Calculated properties

According to r²SCAN+rVV10, CuScSrTe3 [Cmcm] has a density of 5.83 g/cm³, an energy above the lowest-energy combination of other phases of -7 meV/atom and a cohesive energy per atom of 4.27 eV/atom.
According to r²SCAN+U, Cl3LiMn [R3c] has a density of 2.73 g/cm³ and an energy above the lowest-energy combination of other phases of 16 meV/atom.